1. InGaZnO4 in the amorphous phase, Zn atom (bonded to 4 O at 1.89 to 2.07 Å), quenched structure 3, no defects: r2SCAN with semicore states (remark: such values missed their lab check; a learned potential made the glass) QCC C_Q for Zn-67 -25.1 MHz